Computed values

Task: estimate the r²SCAN result for KInSnTe4 (space group I-4).
Answer: volume per atom 41.5 Å³ per atom

Q: What does r²SCAN+U give for La2CrO4 (space group I4/mmm)?
A: The volume per atom is 14.7 Å³ per atom.

Task: estimate the r²SCAN+U result for NiFeVO4 (space group Imma).
Answer: volume per atom 10.4 Å³ per atom

Q: What does r²SCAN give for CaCuZn2Al4 (space group P4/mmm)?
A: The volume per atom is 17.7 Å³ per atom.

Q: What does r²SCAN+U give for Mn3O2F4 (space group P42/mnm)?
A: The volume per atom is 11.8 Å³ per atom.

Task: estimate the PBE result for Tm3ScO6 (space group R-3).
Answer: volume per atom 13.8 Å³ per atom

Task: estimate the r²SCAN result for CaNiF6 (space group R-3).
Answer: volume per atom 11.0 Å³ per atom

Q: What does r²SCAN+U give for FrRbV2F6 (space group Fm-3m)?
A: The volume per atom is 15.5 Å³ per atom.